First-principles data

1. clean copper (111) surface, reaction thiophene → C4H3S* + H* (by C-H scission), 0.88 nm² surface unit cell: rev-vdW-DF2//r2SCAN+rVV10 (remark: r2SCAN+rVV10 missed its lab check on barriers) activation barrier from the adsorbed state 1.35 eV, E<sub>TS</sub> relative to the separated reactants 0.76 eV
2. gas-phase dissociation WOCl4(NHMe2)⁻ → WOCl3(NHMe2)⁻ + Cl: ωB97M-V//ωB97X-D3(BJ) (remark: not checked against measurements; far from the other functionals; a ground state's spin is unsure) energy change on dissociation at 0 K 4.03 eV
3. dissociation of adsorbed SiN into adsorbed N and Si on Ir(111): harmonic transition-state theory on rev-vdW-DF2 (remark: this method missed its lab check on barriers) log10 of the forward rate constant in s⁻¹ at 200 °C 10.0, log10 of the forward rate constant in s⁻¹ at 300 °C 10.4, log10 of the forward rate constant in s⁻¹ at 400 °C 10.7, log10(k<sub>rev</sub>/s⁻¹) at 300 °C, per site at unit coverages 5.3
4. benzaldehyde adsorbed on hydroxylated anatase TiO2(001), with 4.7 terminal OH per nm², undissociated, 0.78 molecules/nm²: HSE06-D3//r2SCAN+rVV10 (remark: not checked against measurements; the real surface's reconstruction is left out) adsorption energy (negative if bound) -1.07 eV
5. amorphous Ga-Zn mixed oxide with a molar Ga-to-Zn ratio of 1:1, O atom (bonded to 3 Ga at 1.85 to 1.89 Å) (the higher in coupling of 2 such), defect-free, melt-quenched sample 1: r2SCAN with semicore states (remark: such values missed their lab check; a learned potential made the glass) C_Q(¹⁷O) 5.92 MHz
6. gas-phase dissociation SiH2(tBu) → SiH(tBu) + H: B2GP-PLYP-D3(BJ)//ωB97X-D3(BJ) (remark: not checked against measurements) bond strength (BDE, 0 K) 2.92 eV
7. adsorbate-free Mo(110), Co atom (in C5H5Co; bonded to 5 C, and to 4 Mo of the surface) of the adsorbed product of the step Co(C5H5)(CO)* → Co(C5H5)* + CO* (earlier: CoCp(CO)2 dissociates at its bond to CO), adsorbed at a surface density of 0.89 × 10¹⁴ per cm²: r2SCAN ΔSCF on r2SCAN+rVV10 geometries (remark: not checked against measurements; the product may have lower forms; less sure for a transition metal in a compound) core-level Co 2p3/2 binding-energy shift (relative to Co bonded to 7 C in gaseous CoCp(CO)2, after adding the adsorbate-free surface's work function) -3.25 eV, initial-state part of the Co 2p3/2 shift (relative to Co bonded to 7 C in gaseous CoCp(CO)2, after adding the adsorbate-free surface's work function) 0.00 eV, final-state (screening) part of the Co 2p3/2 shift (relative to Co bonded to 7 C in gaseous CoCp(CO)2, after adding the adsorbate-free surface's work function) -3.25 eV
8. AlMe2Cl adsorbed on bare Ge(111), with adatoms and rest atoms (2×2), undissociated, 0.60 molecules/nm²: ωB97M-V//r2SCAN+rVV10 (remark: the same calculation in r2SCAN+rVV10 missed its lab check) adsorption energy with respect to 1/2 (AlMe2Cl)2(g) -0.48 eV
9. gaseous i-C3F7OCH3, name: heptafluoroisopropyl methyl ether: PBE0-D3(BJ)//ωB97X-D3(BJ) vertical ionisation energy (VIE) 11.55 eV, AIE 10.58 eV
10. alpha-Al2O3 in R-3c, Rh on Al's site, neutral, 1e20 defects/cm³: PBEsol (partly with r2SCAN force constants) + T-matrix and Boltzmann transport (remark: the same calculation in r2SCAN missed its lab check) κ<sub>L</sub> (⊥ c, 300 K) 29.3 W/mK, lattice contribution to the thermal conductivity in the c direction at 300 K 29.3 W/mK
11. yttrium palladium silicide (YPdSi) in #59, after r2SCAN structural relaxation, unit cell with a < c < b: HSE06 + Boltzmann transport with a constant mean free path (remark: the same calculation in r2SCAN missed its lab check; so anisotropic that a polycrystal's value can lie far from the mean) Hall carrier concentration n<sub>H</sub> at 295 K (from the magnitude of the mean R<sub>H</sub>) 1.47 ×10²² cm⁻³, μ<sub>H</sub>/λ at 295 K (mean free path λ in nm) 1.64 cm2/V·s
12. amorphous SiO2, one HF molecule, at one cell's lowest site, centred 2.63 Å from the nearest atom of the undisturbed glass, closest contact H to O 1.73 Å, at rest: r2SCAN+rVV10 (remark: a learned potential made the glass) net molecular charge (Bader) -0.03 e, length of the intramolecular bond (r<sub>intra</sub>) 0.948 Å, maximum displacement magnitude among the glass matrix atoms 0.11 Å, energy cost of deforming the glass 0.05 eV
13. amorphous In-Ga mixed oxide with a molar In-to-Ga ratio of 1:5, 60 Ga atoms, defect-free, melt-quenched sample 2: r²SCAN (remark: not checked against measurements; a learned potential made the glass) mean initial-state Ga 1s BE shift of the 34 atoms with 4 O nearest neighbors (vs. the overall Ga mean) 0.05 eV, mean initial-state Ga 1s BE shift of the 20 atoms with 5 O nearest neighbors (vs. the overall Ga mean) -0.04 eV, mean initial-state Ga 1s BE shift of the 6 atoms with 6 O nearest neighbors (vs. the overall Ga mean) -0.12 eV
14. TiN(111) slab capped by a complete O plane in place of the next N plane, with one O–H bond per three capping O atoms, surface O atom (bonded to 3 Ti, and to Mo of the adsorbate; 0.1 Å above the adsorbate-free surface's top heavy atom) beside reacted Mo(NMe2)4 (turned into C8H27MoN4 (with H3 from the slab, on O)), adsorbed at a surface density of 1.08 × 10¹⁴ per cm²: r2SCAN+rVV10 (remark: an idealized termination; other products may be lower) minimum O–Ti bond length 2.09 Å, longest O-Ti bond distance 2.15 Å, d(O–Mo_ads) 2.15 Å
15. monoclinic ZrO<sub>2</sub> (P21/c) missing 6.25% of its O atoms, with the resulting vacancies uncompensated, supercell of Zr<sub>32</sub>O<sub>60</sub>, σ<sub>ij</sub> = 0 for all components: LDA (remark: not checked against measurements) shortest pseudocubic lattice parameter 5.074 Å, intermediate pseudocubic lattice parameter 5.181 Å, maximum pseudocubic lattice parameter 5.212 Å
16. amorphous HfO2 with 6.7 OH per nm², reaction [C6H13S]* + HfCp(NMe2)3 → NMe2* + [C6H13S]Hf(C5H5)(NMe2)2 (HfCp(NMe2)3 = (cyclopentadienyl)tris(dimethylamido)hafnium) at a full inhibitor layer of hexanethiol (bound by HexSH + OH* → C6H13S* + H2O; 4.2 per nm²), 1.19 nm² cell: r2SCAN+rVV10 (remark: not checked against measurements; one patch of a glass that a learned potential made; other bonds change too; the separated products may be too high) reaction energy to the fully separated products, referenced to the separated reactants 1.00 eV
17. reaction Ti(Cp)* → Ti* + (Cp)* on Si-terminated TiSi(210) (axes b < c < a): harmonic transition-state theory on RPBE//rev-vdW-DF2 (remark: DFT didn't follow the whole path) log10 of the forward rate constant in s⁻¹ at 200 °C -8.5, log10 of the forward rate constant in s⁻¹ at 300 °C -4.7, log10 of the forward rate constant in s⁻¹ at 400 °C -2.1, log10(k<sub>rev</sub>/s⁻¹) at 300 °C, per site at unit coverages 10.2
18. H interstitial in amorphous Ga<sub>2</sub>O<sub>3</sub>, E<sub>F</sub> at CBM, ½H<sub>2</sub> as reference state, 180-atom structure no. 2: DD-PBE0 (remark: a learned potential made the glass; not checked against measurements; includes a lasting rearrangement of the glass) formation energy of a hydroxyl with two nearby trapped electrons at the most stable site in charge state -1 -0.44 eV
19. zinc-blende GaP in F-43m, N on P's site next to a vacancy of P, in its lowest form at each charge: HSE06 (remark: not checked against measurements) charge-state -1 relaxation volume, Fermi level pinned to the valence band edge -41.2 Å³, charge-state -1 relaxation volume, Fermi level pinned to the conduction band edge -38.0 Å³, (dE_f/dε_∥)_min over orientations, (001) biaxial strain, tension positive, q = -1, E<sub>F</sub> = E<sub>VBM</sub> 151 meV/%, maximum dE_f/dε over defect orientations for biaxial tensile strain in the (001) plane, q = -1, E<sub>F</sub> at the VBM 452 meV/%, strain derivative of the defect formation energy for uniaxial stress along [110] (tensile strain positive), charge state -1, E<sub>F</sub> at the VBM, minimum over defect orientations 62 meV/%, strain coefficient of the formation energy (tension positive) for uniaxial loading along [110] with free lateral relaxation, most positive over orientations, charge -1, Fermi level at E<sub>V</sub> 221 meV/%
20. SiO<sub>2</sub> on (001)-oriented Si (structure model 2), Si dangling bond (backed by three Si, a model of the Pb1 centre) near the interface, 1.1 Å into the Si from interface 2, total charge -1, reaction: Si-H + H in a bond of the channel → bare Si + H2: r²SCAN (remark: one path at one site in one model; the bonds that change differ from those named; the same calculation in HSE06 missed its lab check) activation barrier in the forward direction 0.62 eV, barrier height for the reverse reaction 0.66 eV, energy of the final state relative to the initial state -0.04 eV
21. amorphous Ga-Zn oxide (Ga:Zn = 1:5), O atom (of a hydroxyl; neighbours Ga at 1.93 Å (which has 4 O), Zn at 2.12 Å (4 O), Zn at 2.37 Å (3 O); H at 0.979 Å; 0.98 Å from the defect) at interstitial H (charge -1; as a hydroxyl; nearest metals Zn at 2.3 Å, Zn at 2.4 Å, Ga at 2.5 Å, Zn at 2.5 Å and Zn at 2.6 Å): LAK on r2SCAN geometries (remark: such values missed their lab check; a learned potential made the glass; it may ionize in a larger cell; metals trap two of the electrons, and in HSE06 such forms are almost never as stable as charge +1; includes a lasting rearrangement of the glass) C_Q(¹⁷O) -5.43 MHz, asymmetry parameter of the nuclear quadrupole interaction 0.30
22. amorphous In2O3, O atom (bonded to 3 In; 3.16 Å from the defect) at an O vacancy holding two H (charge 0; as two H on metals; the missing O was bonded to 4 In; nearest metals In at 2.0 Å, In at 2.2 Å, In at 2.3 Å, In at 2.6 Å and In at 3.7 Å): r²SCAN (remark: not checked against measurements; a learned potential made the glass; with the core hole its sign may differ) O 1s BE shift (initial state only) vs. mean O BE of the defect-free film -0.09 eV, defect-induced initial-state shift in the O 1s binding energy of the same atom 0.09 eV
23. 4H-SiC, O-N pair (O<sub>i</sub>–N<sub>i</sub>), 4H polytype, charge +2, spin 1/2, about Cs symmetry, nucleus: C with 4 Si at 1.77 to 1.91 Å, 2.78 Å from the atom with the most spin, mean of 2 alike: HSE06 principal ¹³C hyperfine coupling constant of smallest magnitude 13.7 MHz, A(¹³C) principal value (second largest in magnitude) 14.0 MHz, ¹³C hyperfine tensor eigenvalue with the largest absolute value 22.7 MHz, core spin-polarisation contribution to the ¹³C Fermi contact term -2.73 MHz
24. SiCO glass without hydrogen (carbon content 9 at.%, represented by Si<sub>42</sub>C<sub>10</sub>O<sub>64</sub>), reaction Si-O + H2 → Si-H + H-O of one molecule with one Si-O bond, for cleavage of one 1.67 Å bond selected for a low transition-state energy, where the attacked Si has 4 O neighbors and the departing O has 2 Si neighbors, with an Si–O–Si angle of 158°: rev-vdW-DF2 on r2SCAN+rVV10 geometries (remark: barely checked against measurements; the glass is a bond-switching model; probably about 0.2 eV too low, to judge by coupled cluster on molecules) barrier height ΔE‡ relative to the infinitely separated molecule and glass 1.56 eV, energy barrier relative to the most stable pre-reaction complex at the bond 1.68 eV